Task: estimate the HSE06 result for Bi2In3 [C2/m].
Answer: density of states within about 0.4 eV of the Fermi energy 0.346 states/eV per atom

Task: estimate the HSE06 result for TiTaCu4 [Immm].
Answer: density of states within about 0.4 eV of the Fermi energy 0.319 states/eV per atom

Task: estimate the optB88-vdW result for Au4Ti [I4/m].
Answer: density of states within about 0.4 eV of the Fermi energy 0.771 states/eV per atom

Task: estimate the HSE06 result for NiRuY4 [I422].
Answer: density of states within about 0.4 eV of the Fermi energy 0.881 states/eV per atom and maximum phonon frequency at Γ (simulation cell) 181.2 cm⁻¹

Task: estimate the PBEsol result for TaW3 [R-3m] (in the W3Fe lattice).
Answer: density of states within about 0.4 eV of the Fermi energy 0.362 states/eV per atom and maximum phonon frequency at Γ (simulation cell) 240.7 cm⁻¹

Q: What does LDA give for Cu3AgIr [Cm]?
A: The density of states within about 0.4 eV of the Fermi energy is 0.513 states/eV per atom.

Task: estimate the HSE06 result for TaHfGe [P4/nmm].
Answer: density of states within about 0.4 eV of the Fermi energy 0.301 states/eV per atom

Task: estimate the HSE06 result for In4Cd4Sr3Ba [Pm].
Answer: density of states within about 0.4 eV of the Fermi energy 0.434 states/eV per atom

Q: What does AM05 give for ZrTi3Mo6Cr2 [R3m] (on the lattice of Hf3ZrMo6Cr2)?
A: The density of states within about 0.4 eV of the Fermi energy is 0.762 states/eV per atom.

Task: estimate the LDA (VWN) result for GaAl2Zr6N3 [C2/m].
Answer: density of states within about 0.4 eV of the Fermi energy 0.378 states/eV per atom

Task: estimate the SOGGA result for FeMnCa4N4 [Cm] (remark: not the ground state).
Answer: density of states within about 0.4 eV of the Fermi energy 0.464 states/eV per atom, spin polarization near EF 19.11 %, largest atomic spin magnetic moment 1.719 μB and enthalpy of mixing ΔH_mix from the C2/m end members Ca2FeN2 and Ca2MnN2 -1.580 meV per atom

Task: estimate the AM05 result for anti-CdI2-type Ti2O [P-3m1].
Answer: density of states within about 0.4 eV of the Fermi energy 0.433 states/eV per atom